At the r2SCAN+rVV10 level, tetragonal TiGa$_3$(112) on a SiC(110) (F-43m) substrate shows a shortest distance across the interface of 2.07 Å and an interfacial dipole energy of -0.99 eV.